With DFT-r2SCAN, we obtain for a Si dangling bond (backed by three O) with added O near the interface of SiO2 on Si0.75Ge0.25(110) strained to Si (depth in a-SiO2 = 4.3 Å, relative to interface 2) (remark: one site in one model; shallow levels aren't counted; a lower structure may be missing) a stable charge across the gap of Si0.75Ge0.25 of -1 e.